First-principles data

## Sn substituting for Al at the Σ5 (310)[001] symmetric tilt grain boundary in θ-CuAl2, one solute atom per 0.91 nm²
DFT-PBEsol results
remark: not checked against measurements
ΔE_seg for the lowest-energy segregation site, bulk CuAl₂ substitutional reference (negative = attractive): -0.25 eV